Computed values

AuV₈ (space group I4/mmm) was studied in MACE-MPA-0 (machine-learned potential), where its bulk modulus equals 168 GPa.
GePtRh (space group F-43m) was studied in PET-OMat-S (machine-learned potential), where its bulk modulus equals 176 GPa.
RhNiCuGa (space group F-43m) was studied in MACE-MPA-0 (machine-learned potential), where its bulk modulus equals 177 GPa.
Within PBEsol, LiMgNaSe₄Zr (space group P2/m) is found to have a bulk modulus of 45 GPa.